Crystal & Space group & Method & Resistivity times mean free path [10⁻¹⁶ Ω m²] & Resistivity times mean free path, along the best axis [10⁻¹⁶ Ω m²] & Resistivity times mean free path, along the worst axis [10⁻¹⁶ Ω m²] \\
\hline
AlCu$_{42}$Ni$_{8}$Pa$_{14}$ & P-6 & r2SCAN & 58.4 & 49.5 & 64.2 \\